Simulation summary

When BiNiPt (P-3m1, no. 164) is calculated with r2SCAN+rVV10, the Bi NQCC (absolute value) is 42.5 MHz and the position of the highest-frequency peak in the bismuth NQR spectrum is 7.09 MHz.
When Ba2LaF8 (Immm) is calculated with DFT (r2SCAN), the La NQCC (absolute value) is 54.9 MHz and the position of the highest-frequency peak in the lanthanum NQR spectrum is 11.7 MHz.
When NbScZn8Zr2 (R3m, no. 160) is calculated with DFT (r2SCAN), the Nb NQCC (absolute value) is 25.1 MHz and the position of the highest-frequency peak in the niobium NQR spectrum is 4.18 MHz.
We ran DFT (r2SCAN) on CaRuRhC2 (I-4m2) and found that its Ru NQCC (absolute value) is 89.0 MHz, its position of the highest-frequency peak in the ruthenium NQR spectrum is 26.7 MHz, its electric field gradient V_zz at Rh is 7.93 ×10²¹ V/m², its η_Q(Rh) is 0.00, its electric field gradient V_zz at C is -0.54 ×10²¹ V/m² and its η_Q(C) is 0.33.
We ran r2SCAN+rVV10 on Ca2Ge2Sb (P4/mbm) and found that its Ge NQCC (absolute value) is 50.9 MHz, its position of the highest-frequency peak in the germanium NQR spectrum is 8.38 MHz, its electric field gradient V_zz at Sb is -35.8 ×10²¹ V/m², its η_Q(Sb) is 0.00, its Sb NQCC (absolute value) is 470 MHz and its position of the highest-frequency peak in the antimony NQR spectrum is 141 MHz.
When CoLa6Pd2 (P2_1/c, no. 14) is calculated with DFT (r2SCAN), the Pd NQCC (absolute value) is 119 MHz and the position of the highest-frequency peak in the palladium NQR spectrum is 32.4 MHz.
When LaS3Ti (Pnma, no. 62) is calculated with DFT (r2SCAN), the Ti NQCC (absolute value) is 28.8 MHz and the position of the highest-frequency peak in the titanium NQR spectrum is 6.14 MHz.
We ran DFT (r2SCAN) on Ba2PtIn6 (P-3m1) and found that its In NQCC (absolute value) is 219 MHz and its position of the highest-frequency peak in the indium NQR spectrum is 36.4 MHz.
We ran DFT (r2SCAN) on Co4MnZn (C2/m, no. 12) and found that its Zn NQCC (absolute value) is 6.41 MHz and its position of the highest-frequency peak in the zinc NQR spectrum is 1.92 MHz.
We ran DFT (r2SCAN) on HfNiTi (Cmcm, no. 63) and found that its Ti NQCC (absolute value) is 8.83 MHz, its position of the highest-frequency peak in the titanium NQR spectrum is 1.87 MHz, its electric field gradient V_zz at Ni is -1.25 ×10²¹ V/m², its η_Q(Ni) is 0.22, its Ni NQCC (absolute value) is 4.88 MHz and its position of the highest-frequency peak in the nickel NQR spectrum is 2.46 MHz.
We ran DFT (r2SCAN) on Pt5Sb2Sr (Immm, no. 71) and found that its Sb NQCC (absolute value) is 236 MHz and its position of the highest-frequency peak in the antimony NQR spectrum is 70.7 MHz.
We ran DFT (r2SCAN) on InScY3 (Cmcm, no. 63) and found that its In NQCC (absolute value) is 47.1 MHz and its position of the highest-frequency peak in the indium NQR spectrum is 7.71 MHz.
When Al2AuCu2PtSc2 (P-4m2, no. 115) is calculated with DFT (r2SCAN), the Al NQCC (absolute value) is 1.16 MHz and the position of the highest-frequency peak in the aluminum NQR spectrum is 0.325 MHz.
We ran DFT (r2SCAN) on ordered IrIn0.5Ga0.5 (P4/mmm, no. 123) and found that its Ga NQCC (absolute value) is 6.92 MHz and its position of the highest-frequency peak in the gallium NQR spectrum is 3.46 MHz.
We ran DFT (r2SCAN) on NiRh4Zn (C2/m, no. 12) and found that its Zn NQCC (absolute value) is 4.18 MHz and its position of the highest-frequency peak in the zinc NQR spectrum is 1.12 MHz.
When K2O3S (P-3m1, no. 164) is calculated with DFT (r2SCAN), the O NQCC (absolute value) is 7.35 MHz and the position of the highest-frequency peak in the oxygen NQR spectrum is 2.20 MHz.
We ran DFT (r2SCAN) on Ca2GaO6Ta (C2/m, no. 12) and found that its Ga NQCC (absolute value) is 3.79 MHz, its position of the highest-frequency peak in the gallium NQR spectrum is 2.18 MHz, its electric field gradient V_zz at Ta is 4.37 ×10²¹ V/m², its η_Q(Ta) is 0.98, its Ta NQCC (absolute value) is 335 MHz and its position of the highest-frequency peak in the tantalum NQR spectrum is 64.2 MHz.
When KMo(SO4)2 (P-3) is calculated with r2SCAN+U, the Mo NQCC (absolute value) is 1.52 MHz, the position of the highest-frequency peak in the molybdenum NQR spectrum is 0.455 MHz, the electric field gradient V_zz at S is -3.44 ×10²¹ V/m², the η_Q(S) is 0.00, the S NQCC (absolute value) is 5.78 MHz and the position of the highest-frequency peak in the sulfur NQR spectrum is 2.89 MHz.
When O8P2SrVZn (P-1, no. 2) is calculated with r2SCAN+U, the Zn NQCC (absolute value) is 18.0 MHz, the position of the highest-frequency peak in the zinc NQR spectrum is 5.29 MHz, the electric field gradient V_zz at V is 2.18 ×10²¹ V/m², the η_Q(V) is 0.78, the V NQCC (absolute value) is 2.75 MHz and the position of the highest-frequency peak in the vanadium NQR spectrum is 0.551 MHz.
We ran r2SCAN+rVV10 on Ba2NiS5Zr (Cmc2_1, no. 36) and found that its Zr NQCC (absolute value) is 39.6 MHz and its position of the highest-frequency peak in the zirconium NQR spectrum is 11.3 MHz.
We ran DFT (r2SCAN) on ScRuSb (Pnma) and found that its Ru NQCC (absolute value) is 77.7 MHz, its position of the highest-frequency peak in the ruthenium NQR spectrum is 20.9 MHz, its electric field gradient V_zz at Sb is 8.87 ×10²¹ V/m², its η_Q(Sb) is 0.10, its Sb NQCC (absolute value) is 116 MHz and its position of the highest-frequency peak in the antimony NQR spectrum is 34.9 MHz.
We ran DFT (r2SCAN) on LaSi2Zn (I4_1/amd, no. 141) and found that its Zn NQCC (absolute value) is 8.80 MHz and its position of the highest-frequency peak in the zinc NQR spectrum is 2.35 MHz.
When HfPd5Sc2 (Pbam, no. 55) is calculated with DFT (r2SCAN), the Hf NQCC (absolute value) is 1361 MHz and the position of the highest-frequency peak in the hafnium NQR spectrum is 279 MHz.
We ran DFT (r2SCAN) on InLu2Ni2 (Cmmm, no. 65) and found that its Ni NQCC (absolute value) is 21.4 MHz, its position of the highest-frequency peak in the nickel NQR spectrum is 11.2 MHz, its electric field gradient V_zz at In is -14.5 ×10²¹ V/m², its η_Q(In) is 0.21, its In NQCC (absolute value) is 271 MHz and its position of the highest-frequency peak in the indium NQR spectrum is 45.0 MHz.